Calculations on Sn_Ga (next to 4 Co and 4 Fe) in Co3 Fe1 Ga4 (P4/mmm, no. 123) (1 in 16) with GGA-PBEsol yield a density of states within about 0.4 eV of the Fermi level of 0.675 states/eV per atom, a net spin moment of the cell of 0.000 μB and a largest spin moment on one atom of 0.000 μB.
With GGA-PBEsol, we obtain for C3 Hf1 Mo1 Ta2 (R3m, no. 160) a density of states within about 0.4 eV of the Fermi level of 0.315 states/eV per atom.